[r2SCAN] ordered Hf0.5Zr0.5O2 (Cmmm, no. 65), N(i): distance from the N atom to its nearest neighbour, O (charge +3) = 1.28 Å, distance from the N atom to its nearest neighbour, O (charge +1) = 1.28 Å
[r2SCAN] YAG (Y3Al5O12) (Ia-3d), N on O's site: distance from the N atom to its nearest neighbour, O (charge +5) = 1.24 Å, displacement of the N atom from the lattice site (charge +5) = 1.48 Å, distance from the N atom to its nearest neighbour, O (charge +4) = 1.33 Å, displacement of the N atom from the lattice site (charge +4) = 1.40 Å, distance from the N atom to its nearest neighbour, Al (charge +1) = 1.89 Å, displacement of the N atom from the lattice site (charge +1) = 0.25 Å